| Compound | System | Method | Remark | Result |
|---|---|---|---|---|
| Co–ligand bond scission Co(Me-amd)* → Co* + Me-amd* on Co(0001) | Me-amd: N,N'-dimethylacetamidinate | RPBE//rev-vdW-DF2 | the saddle has no imaginary mode on a rigid slab | forward barrier E_a,fwd, referenced to the adsorbed reactant 0.17 eV |
| the reaction Ti(N(CH3)2)2Cl2* → Ti(N(CH3)2)2Cl* + Cl* on Al-terminated γ-TiAl(110) precovered with 6.6 H per nm² | 1.37 nm² cell | optB88-vdW//rev-vdW-DF2 | the same calculation in rev-vdW-DF2 missed its lab check on clean surfaces' barriers; the layer rearranges into a lower form than its reference; counts from the reactant's rearranged layer | forward barrier E_a,fwd, referenced to the adsorbed reactant 0.54 eV |
| reaction Pt(CH2CHCH2)2* → Pt(CH2CHCH2)(CH2CHCH)* + H* on Si-terminated PtSi(011) (axes b < a < c) precovered with 2.5 H per nm² | lateral cell area: 1.58 nm² | optB88-vdW//rev-vdW-DF2 | the same calculation in rev-vdW-DF2 missed its lab check on clean surfaces' barriers; the barrier may be too low, as DFT didn't follow the whole path | forward barrier E_a,fwd, referenced to the adsorbed reactant 0.94 eV; transition-state energy referenced to the vapor-phase reactant -2.85 eV; change in apparent activation energy relative to the clean surface, both measured from the gas phase 0.05 eV |
| HCHO* → HCO* + H* on Ru(0001) precovered with 1.3 dmpd nm⁻² | 1.59 nm² cell, dmpd: 2,4-dimethylpentadienyl | RPBE//rev-vdW-DF2 | - | forward barrier E_a,fwd, referenced to the adsorbed reactant 0.26 eV |
| the reaction SiCl2I2* → SiClI2* + Cl* on Si-terminated Mo5Si3(110) | - | optB88-vdW//rev-vdW-DF2 | the same calculation in rev-vdW-DF2 missed its lab check; DFT didn't follow the whole path | forward barrier E_a,fwd, referenced to the adsorbed reactant 0.02 eV; transition-state energy referenced to the vapor-phase reactant -0.81 eV |
| elementary step MoO(CH2CHCH2)* + * → Mo(CH2CHCH2)* + O* on Mo(111) | - | rev-vdW-DF2 | this method missed its lab check | forward barrier E_a,fwd, referenced to the adsorbed reactant 0.73 eV |
| CH3CH(CH3)OH(ad) → CH3C(CH3)OH(ad) + H(ad) on Cp/Rh(111) (Cp precoverage 1.9 × 10¹⁴ cm⁻²) | lateral cell area: 1.57 nm² | rev-vdW-DF2 | this method missed its lab check on clean surfaces' barriers | forward barrier E_a,fwd, referenced to the adsorbed reactant 0.79 eV |
| Si2Cl6* dissociation to SiCl2SiCl3* + Cl* on the Ni/Si termination of NiSi(111), Cp-precovered at 1.9 nm⁻² | lateral cell area: 1.54 nm² | r2SCAN+rVV10//rev-vdW-DF2 | the same calculation in rev-vdW-DF2 missed its lab check on clean surfaces' barriers | forward barrier E_a,fwd, referenced to the adsorbed reactant 0.57 eV; transition-state energy referenced to the vapor-phase reactant -0.13 eV |
| reaction Cu(hfac)(vtms)* → Cu(hfac)* + vtms* on Al-terminated θ-CuAl2(001) precovered with 1.6 CH3CH(CH2)CH3 per nm² | 1.83 nm² cell, hfac: hexafluoroacetylacetonate, vtms: vinyltrimethylsilane, SiC5H12 | RPBE//rev-vdW-DF2 | the layer has a lower arrangement that the search missed; the barrier may be too high, as the path starts above the reactants' lowest state; the saddle has no imaginary mode on a rigid slab; the layer rearranges into a lower form than its reference | forward barrier E_a,fwd, referenced to the adsorbed reactant 0.96 eV; transition-state energy referenced to the vapor-phase reactant -0.07 eV |
| reaction SiH2I2* → SiHI2* + H* on Si-terminated Mo3Si(110) precovered with 3.7 N(CH3)2 per nm² | lateral cell area: 1.35 nm² | rev-vdW-DF2 | this method missed its lab check on clean surfaces' barriers; the layer rearranges into a higher form than its reference, and a lower one may exist; the search may have missed a lower arrangement of the layer | forward barrier E_a,fwd, referenced to the adsorbed reactant 0.27 eV; E_a of the reverse step, with the products adsorbed apart as the reference 0.32 eV; change in apparent activation energy relative to the clean surface, both measured from the gas phase 0.73 eV |
| the reaction RhF6* → RhF5* + F* on Al/Rh-terminated RhAl(110) precovered with 4.0 C2H5 per nm² | 1.01 nm² cell | RPBE//rev-vdW-DF2 | the layer rearranges into a higher form than its reference, and a lower one may exist; an adsorbed state may be short-lived; it may split as it lands; the top lies below the separated reactants or products | forward barrier E_a,fwd, referenced to the adsorbed reactant -0.06 eV |
| SiH3SiHSiH3* → SiH3SiH* + SiH3* step on the ScSi(010) slab with Sc and Si in its terminating layer (bulk axis order c < a < b) | - | optB88-vdW//rev-vdW-DF2 | the same calculation in rev-vdW-DF2 missed its lab check | forward barrier E_a,fwd, referenced to the adsorbed reactant 0.42 eV |
| reaction NiCp(NO)* → Ni(cyclo[CCHCHCHCH])(NO)* + H* on Si-terminated NiSi2(111) precovered with 5.2 I per nm² | lateral cell area: 1.15 nm² | optB88-vdW//rev-vdW-DF2 | the same calculation in rev-vdW-DF2 missed its lab check on clean surfaces' barriers; an adsorbed state may be short-lived | forward barrier E_a,fwd, referenced to the adsorbed reactant 1.33 eV |
| reaction Al(N(CH3)2)3* → Al(N(CH3)2)2* + N(CH3)2* on Al/Ni-terminated NiAl(110) precovered with 21.9 Ni per nm² | lateral cell area: 1.64 nm² | optB88-vdW//rev-vdW-DF2 | the same calculation in rev-vdW-DF2 missed its lab check on clean surfaces' barriers; the program warned about an electronic state | forward barrier E_a,fwd, referenced to the adsorbed reactant 0.51 eV; transition-state energy referenced to the vapor-phase reactant -3.17 eV; change in apparent activation energy relative to the clean surface, both measured from the gas phase -1.19 eV |
| SiH3SiH* dissociating to SiH3* + SiH* on Mo/Si-terminated tetragonal MoSi2 (110) | - | r2SCAN+rVV10//rev-vdW-DF2 | the same calculation in rev-vdW-DF2 missed its lab check | forward barrier E_a,fwd, referenced to the adsorbed reactant 0.64 eV |
| elementary step Si(CH3)3* + * → Si(CH3)2* + CH3* on Pt(111) | - | RPBE//rev-vdW-DF2 | - | forward barrier E_a,fwd, referenced to the adsorbed reactant 0.60 eV |
| loss of one F atom from adsorbed CF3C(O)O to the Ir(111) surface, leaving CF2C(O)O* and F*, at an oxygen precoverage of 5.8 atoms per nm² | lateral cell area: 1.03 nm² | optB88-vdW//rev-vdW-DF2 | the same calculation in rev-vdW-DF2 missed its lab check on clean surfaces' barriers | forward barrier E_a,fwd, referenced to the adsorbed reactant 2.11 eV; E_a of the reverse step, with the products adsorbed apart as the reference 1.47 eV; change in apparent activation energy relative to the clean surface, both measured from the gas phase 0.76 eV |
| loss of H from adsorbed AlH(N(CH3)3) to adsorbed Al(N(CH3)3) plus adsorbed H on Ni2Al3(10-11) (Al termination) | - | rev-vdW-DF2 | this method missed its lab check | forward barrier E_a,fwd, referenced to the adsorbed reactant 0.29 eV |
| SiHI2* dissociation to SiI2* and H* on C54-phase TiSi2(131) with mixed Si/Ti termination (indexed with a < b < c) | - | rev-vdW-DF2 | this method missed its lab check; a lower path, on which other bonds change too, may exist | forward barrier E_a,fwd, referenced to the adsorbed reactant 1.17 eV |
| AlHF–H bond-breaking step AlH2F* → AlHF* + H* on Al-terminated D023-ZrAl3(110) | - | r2SCAN+rVV10//rev-vdW-DF2 | the same calculation in rev-vdW-DF2 missed its lab check | forward barrier E_a,fwd, referenced to the adsorbed reactant 0.32 eV; transition-state energy referenced to the vapor-phase reactant -1.99 eV |
| decomposition of adsorbed Mo(NH3)(PF3)4 to adsorbed Mo(PF3)4 and NH3 over the Mo/N-terminated (001) surface of β-Mo2N | - | RPBE//rev-vdW-DF2 | further bonds break past the saddle | forward barrier E_a,fwd, referenced to the adsorbed reactant 0.65 eV |
| decomposition of adsorbed SiClCH2CHCH2 to adsorbed CH2CHCH2 and adsorbed SiCl on Co/Si-terminated CoSi2(110) | - | RPBE//rev-vdW-DF2 | the surface itself rearranges | forward barrier E_a,fwd, referenced to the adsorbed reactant 1.10 eV |
| SiCl4(a) → SiCl3(a) + Cl(a) on Si-terminated TaSi2(10-12) predosed to a coverage of 15.7 F atoms/nm² | lateral cell area: 1.53 nm² | RPBE//rev-vdW-DF2 | the surface itself rearranges; the layer rearranges into a lower form than its reference; the layer has a lower arrangement that the search missed; the barrier may be far too high, as the path may not begin at the reactant's lowest pose; counts from the reactant's rearranged layer; the top may be too high, as its layer is in a higher form than the reactant's; the search may have missed a lower arrangement of the layer; may include a further rebuilding of the surface; the reactant is unbound in this method, so this means little | forward barrier E_a,fwd, referenced to the adsorbed reactant 3.05 eV |
| decomposition of Ir(CH2CCH2)* to Ir* + CH2CCH2* on Si-terminated IrSi(011), axes b < a < c, pre-dosed with 16.5 Si per nm² | lateral cell area: 1.57 nm² | optB88-vdW//rev-vdW-DF2 | the same calculation in rev-vdW-DF2 missed its lab check on clean surfaces' barriers; the surface itself rearranges; the barrier may be too low, as DFT didn't follow the whole path | forward barrier E_a,fwd, referenced to the adsorbed reactant 0.87 eV; E_a of the reverse step, with the products adsorbed apart as the reference 2.58 eV; change in apparent activation energy relative to the clean surface, both measured from the gas phase -1.36 eV |
| RuCl4* → RuCl3* + Cl* on CsCl-type RuSi(110), Ru/Si termination, 16.5 Ru per nm² precoverage | lateral cell area: 0.97 nm² | optB88-vdW//rev-vdW-DF2 | the same calculation in rev-vdW-DF2 missed its lab check on clean surfaces' barriers; the program warned about an electronic state; an adsorbed state may be short-lived; it may split as it lands | forward barrier E_a,fwd, referenced to the adsorbed reactant 0.06 eV |
| CH3C(CH2)N* → CH2C(CH2)N* + H* on Al/Cu-terminated η2-CuAl(001) (axes b < c < a) | - | optB88-vdW//rev-vdW-DF2 | the same calculation in rev-vdW-DF2 missed its lab check; the barrier may be too low, as DFT didn't follow the whole path | forward barrier E_a,fwd, referenced to the adsorbed reactant 1.11 eV |
| elementary step *Al(N(CH3)2)2 → *Al(N(CH3)2) + *N(CH3)2 over the Al–Ru-terminated RuAl (110) facet | - | RPBE//rev-vdW-DF2 | - | forward barrier E_a,fwd, referenced to the adsorbed reactant 0.27 eV |
| the reaction SiI3* → SiI2* + I* on Co/Si-terminated CoSi(100) precovered with 7.7 O per nm² | 1.17 nm² cell | RPBE//rev-vdW-DF2 | the surface itself rearranges; the layer rearranges into a lower form than its reference; the layer has a lower arrangement that the search missed; the saddle has no imaginary mode on a rigid slab; counts from the reactant's rearranged layer | forward barrier E_a,fwd, referenced to the adsorbed reactant 0.35 eV |